Calculated properties

With DFT-r2SCAN, we obtain for barium cobalt phosphide (BaCo2P2) (space group I4/mmm, No. 139) (remark: the magnetic order is undecided) a largest atomic moment of 0.56 μB, a magnetisation of 0.14 T, a size of the spin polarisation at Fermi level of 41 % and a lead of parallel spins over the best other order of 1 meV per magnetic atom. With DFT-r2SCAN, we obtain for calcium antimonide (CaSb2) (space group P2_1/m, No. 11) a net magnetic moment of 0.00 μB per atom. With DFT-r2SCAN, we obtain for strontium chromium sulfide (SrCr2S4) (space group Imma, No. 74) a density of 3.63 g/cm³ and a cohesive energy of 4.30 eV/atom. Calculations on MgBe4CN2 (space group R-3m, No. 166) with DFT-r2SCAN yield a calculated band gap of 2.80 eV. Calculations on Sb3(C2O4)2Cl5 (space group P1, No. 1) with r2SCAN+D4 yield a volume of 19.0 Å³ per atom. Calculations on CuSe2Cl (space group P2_1, No. 4) with r2SCAN+rVV10 yield a formation energy of -0.36 eV per atom. Calculations on Ca2BN2Cl (space group R-3m, No. 166) with r2SCANh yield a net magnetic moment of 0.00 μB per atom. Calculations on KH2PO3S (space group Cm, No. 8) with r2SCAN0 yield a calculated least direct gap of 7.15 eV, a density of 2.22 g/cm³ and an energy above competing phases of -19 meV/atom. Calculations on CsHSO4 (space group P1) with DFT-r2SCAN yield a net magnetic moment of 0.00 μB per atom. Calculations on lithium uranium niobium oxide (LiUNbO6) (space group P2_1/c, No. 14) with DFT-r2SCAN yield a volume of 13.6 Å³ per atom. With r2SCAN+U+rVV10, we obtain for thallium molybdenum chloride (TlMoCl6) (space group R-3, No. 148) a volume of 24.0 Å³ per atom. With DFT-r2SCAN, we obtain for fluorite-type CuAl2 (space group Fm-3m, No. 225) a net magnetic moment of 0.00 μB per atom.